{"compound": "strontium copper oxide (SrCu₂O₃)", "space_group": "Cmmm, #65", "system": "at 15 gigapascals", "method": "SevenNet-l3i5 (machine-learned potential)", "highest Γ-point phonon frequency of the simulation cell [1/cm]": 664.3}
{"compound": "In₂BiSbS₆", "space_group": "Pmn2₁, #31", "method": "DFT-r2SCAN", "highest Γ-point phonon frequency of the simulation cell [1/cm]": 322.7, "formation energy referenced to the Pnma phases of InSbS₃ and InBiS₃ [meV/atom]": 2.325}